Simulation summary

hafnium dioxide (No. 29), Sc_Hf–Si_Hf pair, charge 0, spin 1/2, about C1 symmetry, nucleus: O with 3 Hf at 2.01 to 2.22 Å, 2.77 Å from the atom with the most spin | r2SCAN on HSE06 geometries (remark: a lower, rearranged state exists; the electron may be partly the host's own) | quadrupole coupling eQVzz/h of ¹⁷O: 1.66 MHz | net spin on the atom (in its Voronoi cell): 0.039 electrons
alpha-aluminium oxide, La_Al–Cu_i pair, charge 0, spin 1/2, about C1 symmetry, nucleus: O with 3 Al at 1.78 to 1.92 Å and 1 Cu at 1.95 Å, 1.95 Å from the atom with the most spin | r2SCAN on HSE06 geometries (remark: this charge is never the stable one) | quadrupole coupling eQVzz/h of ¹⁷O: 2.17 MHz | net spin on the atom (in its Voronoi cell): 0.143 electrons